DFT results

tetragonal BaPb₃SeS₃ (space group I4/mmm) was studied in SevenNet-0 (machine-learned potential) (remark: doubtful: the cell and its end members may not have kept one structure), where its enthalpy of mixing ΔH_mix from the P4/mmm end members BaPb₃S₄ and BaPb₃Se₄ equals 1.596 meV per atom.
Within vdW-DF2, tetragonal BaPb₃Se₃S (space group I4/mmm) (remark: doubtful: it includes the strain energy of another functional's geometry) is found to have an enthalpy of mixing ΔH_mix from the P4/mmm end members BaPb₃S₄ and BaPb₃Se₄ of 12.79 meV per atom.